a-InZnO (In:Zn = 1:1), Zn atom (bonded to 4 O; 3.19 Å from the defect) at interstitial H (charge +1; as a hydroxyl; nearest metals Zn at 2.3 Å, Zn at 2.5 Å, In at 2.6 Å, Zn at 2.9 Å and In at 2.9 Å) by r²SCAN (remark: not checked against measurements; a learned potential made the glass; without the cell's charged background, about 0.2 eV higher per unit of positive charge; with the core hole its sign may differ) => initial-state Zn 1s binding-energy shift (relative to its element's mean in the defect-free film) -0.07 eV, initial-state Zn 1s binding-energy shift (relative to the same atom without the defect) 0.03 eV
a-InZnO (In:Zn = 1:3), Zn atom (bonded to 4 O; 2.75 Å from the defect) at an O vacancy holding two H (charge +2; as one H on metal and a hydroxyl; the missing O was bonded to 3 In and 1 Zn; nearest metals Zn at 2.1 Å, In at 2.1 Å, In at 2.2 Å, In at 2.7 Å and Zn at 2.8 Å) by r²SCAN (remark: not checked against measurements; a learned potential made the glass; without the cell's charged background, about 0.2 eV higher per unit of positive charge; with the core hole its sign may differ) => initial-state Zn 1s binding-energy shift (relative to its element's mean in the defect-free film) 0.10 eV, initial-state Zn 1s binding-energy shift (relative to the same atom without the defect) -0.04 eV
a-InGaZnO4 at a low density of 5.24 g/cm³, Zn atom (neighbours O at 1.80, 1.89 and 2.10 Å; nearest metal Ga at 2.63 Å; 2.49 Å from the defect) at an O vacancy (charge +2; the missing O was bonded to 2 Ga and 2 Zn; nearest metals Zn at 1.8 Å, Zn at 2.5 Å, Ga at 2.5 Å, Ga at 2.6 Å and Zn at 3.5 Å) by r²SCAN (remark: not checked against measurements; a learned potential made the glass; includes a lasting rearrangement of the glass; without the cell's charged background, about 0.2 eV higher per unit of positive charge; with the core hole its sign may differ) => initial-state Zn 1s binding-energy shift (relative to its element's mean in the defect-free film) 1.12 eV, initial-state Zn 1s binding-energy shift (relative to the same atom without the defect) 1.08 eV
a-In–Ga–Zn–O with cation ratio In:Ga:Zn = 3:1:2, Zn atom (bonded to 4 O; 2.29 Å from the defect) at an O vacancy holding one H (charge -1; as H on metal; the missing O was bonded to 3 In and 1 Zn; nearest metals In at 1.7 Å, In at 2.1 Å, In at 2.5 Å, In at 2.7 Å and Zn at 3.7 Å) by r²SCAN (remark: not checked against measurements; a learned potential made the glass; it may ionize in a larger cell; metals trap two of the electrons, and in HSE06 such forms are almost never as stable as charge +1; without the cell's charged background, about 0.2 eV higher per unit of positive charge; with the core hole its sign may differ) => initial-state Zn 1s binding-energy shift (relative to its element's mean in the defect-free film) -0.22 eV, initial-state Zn 1s binding-energy shift (relative to the same atom without the defect) -0.25 eV
amorphous In-Ga-Zn oxide (In:Ga:Zn = 5:1:3), Zn atom (bonded to 4 O; to 5 O without the defect; 2.05 Å from the defect) at an O vacancy (charge +2; the missing O was bonded to 2 In and 1 Zn; nearest metals Zn at 2.0 Å, In at 2.4 Å, In at 2.5 Å, In at 3.4 Å and In at 3.5 Å) by r²SCAN (remark: not checked against measurements; a learned potential made the glass; without the cell's charged background, about 0.2 eV higher per unit of positive charge; with the core hole its sign may differ) => initial-state Zn 1s binding-energy shift (relative to its element's mean in the defect-free film) 0.16 eV, initial-state Zn 1s binding-energy shift (relative to the same atom without the defect) 0.43 eV
a-In–Ga–Zn–O with cation ratio In:Ga:Zn = 1:3:6, Zn atom (neighbours O at 1.95, 2.03, 2.09, 2.09 and 2.21 Å; nearest metal Zn at 2.67 Å; 2.82 Å from the defect) at interstitial H (charge +1; as a hydroxyl; nearest metals Zn at 2.4 Å, Zn at 2.5 Å, Zn at 2.6 Å, Zn at 2.8 Å and Zn at 2.9 Å) by r²SCAN (remark: not checked against measurements; a learned potential made the glass; includes a lasting rearrangement of the glass; without the cell's charged background, about 0.2 eV higher per unit of positive charge; with the core hole its sign may differ) => initial-state Zn 1s binding-energy shift (relative to its element's mean in the defect-free film) -0.32 eV, initial-state Zn 1s binding-energy shift (relative to the same atom without the defect) -0.91 eV
a-GaZnO (Ga:Zn = 1:2), Zn atom (bonded to 4 O; 3.44 Å from the defect) at interstitial H (charge -1; as H on metal; nearest metals Ga at 1.5 Å, Zn at 2.2 Å, Zn at 2.3 Å, Zn at 2.9 Å and Zn at 3.4 Å) by r²SCAN (remark: not checked against measurements; a learned potential made the glass; usually not the lowest form at this charge; without the cell's charged background, about 0.2 eV higher per unit of positive charge; with the core hole its sign may differ) => initial-state Zn 1s binding-energy shift (relative to its element's mean in the defect-free film) 0.18 eV, initial-state Zn 1s binding-energy shift (relative to the same atom without the defect) -0.14 eV
a-In–Ga–Zn–O with cation ratio In:Ga:Zn = 4:2:3, Zn atom (bonded to 4 O; 2.30 Å from the defect) at interstitial H (charge +1; as a hydroxyl; nearest metals Zn at 2.3 Å, Zn at 2.4 Å, In at 2.7 Å, In at 2.8 Å and Ga at 2.9 Å) by r²SCAN (remark: not checked against measurements; a learned potential made the glass; the structure isn't a minimum in HSE06; includes a lasting rearrangement of the glass; without the cell's charged background, about 0.2 eV higher per unit of positive charge; with the core hole its sign may differ) => initial-state Zn 1s binding-energy shift (relative to its element's mean in the defect-free film) 0.12 eV, initial-state Zn 1s binding-energy shift (relative to the same atom without the defect) -0.23 eV
a-In–Ga–Zn–O with cation ratio In:Ga:Zn = 1:1:4, Zn atom (bonded to 4 O; 3.04 Å from the defect) at interstitial H (charge -1; as H on metal; nearest metals In at 1.8 Å, In at 2.0 Å, Zn at 3.0 Å, Zn at 3.0 Å and Zn at 3.2 Å) by r²SCAN (remark: not checked against measurements; a learned potential made the glass; usually not the lowest form at this charge; includes a lasting rearrangement of the glass; without the cell's charged background, about 0.2 eV higher per unit of positive charge; with the core hole its sign may differ) => initial-state Zn 1s binding-energy shift (relative to its element's mean in the defect-free film) -0.30 eV, initial-state Zn 1s binding-energy shift (relative to the same atom without the defect) -0.57 eV
a-In–Ga–Zn–O with cation ratio In:Ga:Zn = 5:1:6, Zn atom (bonded to 4 O; 3.39 Å from the defect) at an O vacancy holding one H (charge +1; as H on metal; the missing O was bonded to 3 In; nearest metals In at 2.1 Å, In at 2.3 Å, In at 2.6 Å, In at 2.9 Å and In at 3.3 Å) by r²SCAN (remark: not checked against measurements; a learned potential made the glass; without the cell's charged background, about 0.2 eV higher per unit of positive charge; with the core hole its sign may differ) => initial-state Zn 1s binding-energy shift (relative to its element's mean in the defect-free film) 0.20 eV, initial-state Zn 1s binding-energy shift (relative to the same atom without the defect) 0.02 eV
a-GaZnO (Ga:Zn = 1:5), Zn atom (bonded to 3 O; 2.92 Å from the defect) at an O vacancy holding one H (charge +1; as H on metal; the missing O was bonded to 1 Ga and 2 Zn; nearest metals Ga at 1.9 Å, Zn at 2.0 Å, Zn at 2.6 Å, Zn at 2.8 Å and Zn at 2.9 Å) by r²SCAN (remark: not checked against measurements; a learned potential made the glass; includes a lasting rearrangement of the glass; without the cell's charged background, about 0.2 eV higher per unit of positive charge; with the core hole its sign may differ) => initial-state Zn 1s binding-energy shift (relative to its element's mean in the defect-free film) 1.34 eV, initial-state Zn 1s binding-energy shift (relative to the same atom without the defect) 0.09 eV
a-In–Ga–Zn–O with cation ratio In:Ga:Zn = 2:1:1, Zn atom (neighbours O at 1.90, 1.95 and 2.02 Å; H at 1.68 Å; nearest metal Zn at 2.63 Å; 1.68 Å from the defect) at interstitial H (charge -1; as H on metal; nearest metals Zn at 1.7 Å, Zn at 1.7 Å, In at 2.5 Å, Ga at 3.0 Å and Zn at 3.2 Å) by r²SCAN (remark: not checked against measurements; a learned potential made the glass; usually not the lowest form at this charge; without the cell's charged background, about 0.2 eV higher per unit of positive charge; with the core hole its sign may differ) => initial-state Zn 1s binding-energy shift (relative to its element's mean in the defect-free film) -0.25 eV, initial-state Zn 1s binding-energy shift (relative to the same atom without the defect) -0.14 eV
a-In–Ga–Zn–O with cation ratio In:Ga:Zn = 3:2:1, Zn atom (bonded to 4 O; 2.64 Å from the defect) at interstitial H (charge +1; as a hydroxyl; nearest metals Ga at 2.4 Å, In at 2.6 Å, Zn at 2.6 Å, Ga at 2.8 Å and In at 3.1 Å) by r²SCAN (remark: not checked against measurements; a learned potential made the glass; without the cell's charged background, about 0.2 eV higher per unit of positive charge; with the core hole its sign may differ) => initial-state Zn 1s binding-energy shift (relative to its element's mean in the defect-free film) -0.17 eV, initial-state Zn 1s binding-energy shift (relative to the same atom without the defect) 0.13 eV
a-GaZnO (Ga:Zn = 2:1), Zn atom (bonded to 4 O; 3.07 Å from the defect) at an O vacancy holding one H (charge +1; as H on metal; the missing O was bonded to 2 Ga and 1 Zn; nearest metals Ga at 1.8 Å, Zn at 2.0 Å, Ga at 2.5 Å, Zn at 3.1 Å and Ga at 3.3 Å) by r²SCAN (remark: not checked against measurements; a learned potential made the glass; without the cell's charged background, about 0.2 eV higher per unit of positive charge; with the core hole its sign may differ) => initial-state Zn 1s binding-energy shift (relative to its element's mean in the defect-free film) 0.43 eV, initial-state Zn 1s binding-energy shift (relative to the same atom without the defect) 0.30 eV
a-GaZnO (Ga:Zn = 5:1), Zn atom (bonded to 4 O; 3.28 Å from the defect) at interstitial H (charge -1; as H on metal; nearest metals Ga at 1.5 Å, Ga at 2.0 Å, Ga at 3.2 Å, Zn at 3.3 Å and Ga at 3.6 Å) by r²SCAN (remark: not checked against measurements; a learned potential made the glass; usually not the lowest form at this charge; includes a lasting rearrangement of the glass; without the cell's charged background, about 0.2 eV higher per unit of positive charge; with the core hole its sign may differ) => initial-state Zn 1s binding-energy shift (relative to its element's mean in the defect-free film) -0.21 eV, initial-state Zn 1s binding-energy shift (relative to the same atom without the defect) -0.18 eV